compound & space group & case & theory & calculated minimum direct band gap [eV] \\
\hline
Sn$_2$HfSe$_6$ & C2/m & nanosheet, 1-layer-thick film & PBE0@PBE & 2.239 \\